First-principles data

Calculations on Cs3 F4 O5 V2 (space group P1, #1) with r2SCAN meta-GGA yield a cell volume per atom of 20.9 A^3/atom.
With DFT (PBEsol), we obtain for aluminum vanadate (AlVO4) (space group P-1, #2) a cell volume per atom of 11.8 A^3/atom.